{"formula": "SrSiO3", "sg": "Pm-3m, No. 221", "case": "-1.5% uniaxial strain along [110]", "xc": "LC-ωPBE", "calculated energy band gap [eV]": 10.63}
{"formula": "Mg3Cd3Pt4Au2", "sg": "I4/mmm", "xc": "HSE06", "remark": "doubtful", "mixing enthalpy with respect to P4/mmm Mg3Pt2Au and P4/mmm Cd3Pt2Au [meV/atom]": -4.720}
{"formula": "Sc6P3TeSe2", "sg": "C2/m", "xc": "r2SCAN+D3(BJ)-ATM+SOC", "average DOS within approximately ±0.4 eV of the Fermi level [states/eV per atom]": 0.396}
{"formula": "Ruddlesden–Popper Ti3Sr4O10", "case": "+1% biaxial strain in the (001) plane", "xc": "AM05", "average volume per atom [A^3/atom]": 12.7}
{"formula": "VTiS2Te2", "sg": "P-6m2, No. 187", "case": "on the lattice of TiMoS2Te2", "xc": "LDA", "calculated energy band gap [eV]": 0.00}
{"formula": "HfPt2Ag", "sg": "I4/mmm", "xc": "HSEsol", "calculated energy band gap [eV]": 0.00}
{"formula": "AlMo", "sg": "Fd-3m, No. 227", "xc": "vdW-DF2", "remark": "doubtful", "mean carrier speed at the Fermi energy [10⁵ m/s]": 4.662}
{"formula": "Sr5Se4Te", "sg": "Immm, No. 71", "case": "+2.4% uniaxial strain along [001]", "xc": "r²SCAN", "energy relative to the unstrained structure [meV/atom]": 3.500, "uniaxial stress σ (positive in tension) [GPa]": 1.447}
{"formula": "GaZn2Pd4Mg", "sg": "P4/mmm, No. 123", "xc": "LDA", "calculated energy band gap [eV]": 0.00}
{"formula": "SnCs2Cl2I2", "sg": "I4/mmm, No. 139", "case": "+0.8% biaxial strain in the (100) plane", "xc": "PET-OMAD-S+D3(BJ) (machine-learned potential)", "lowest ω_opt(Γ) (< 0 if imaginary) [1/cm]": 25.28}
{"formula": "SnCd2Se2S2", "sg": "Fmm2, No. 42", "xc": "HISS+SOC", "calculated energy band gap [eV]": 2.58}
{"formula": "Hg2CdZnSeS2Te", "sg": "Pm, No. 6", "xc": "r2SCAN+rVV10", "remark": "doubtful: it includes the strain energy of another functional's geometry", "mixing enthalpy with respect to Pm Cd2Hg2SeS2Te and Pm Zn2Hg2SeS2Te [meV/atom]": 1.966}
{"formula": "Fe2ErSi2", "sg": "I4/mmm, No. 139", "case": "+2% biaxial strain in the (001) plane", "xc": "PBEsol+DMFT", "long-time d-shell moment in the paramagnet (maximum over sites) [μB]": 0.318, "largest instantaneous d-shell magnetic moment [μB]": 1.702, "quasiparticle mass renormalisation": 1.384}
{"formula": "NiTiSi", "sg": "P-62m, No. 189", "xc": "HSE06", "calculated energy band gap [eV]": 0.00}
{"formula": "YLiRb2I6", "sg": "Fm-3m, No. 225", "case": "on the lattice of Cs2LiYI6", "xc": "WC", "lowest ω_opt(Γ) (< 0 if imaginary) [1/cm]": -25.60}
{"formula": "Ti2Ta2CN3", "sg": "P3m1, No. 156", "case": "on the lattice of Ta2W2CN3", "xc": "r²SCAN", "net spin moment [μB/atom]": 0.20}